Calculated properties

- Ag2Zn3 in R-3m: PET-MAD-S 1.6 (machine-learned potential) lowest ω_opt(Γ) (< 0 if imaginary) 86.30 cm⁻¹
- Pt4Ta3Nb in I4/mmm, cell parameters taken from Pt4NbV3: PET-MAD-S 1.6 (machine-learned potential) lowest ω_opt(Γ) (< 0 if imaginary) 95.93 cm⁻¹